Computed values

[diffusion Monte Carlo on cohesion (with LDA's fixed nodes)] dipotassium imidodisulfonate (K2NHS2O6) (C2/c): atomisation energy per atom calculated with diffusion QMC = 4.12 eV atom⁻¹
[diffusion Monte Carlo on cohesion (with LDA's fixed nodes)] B2S6Sr3 (C2/c): atomisation energy per atom calculated with diffusion QMC = 4.75 eV atom⁻¹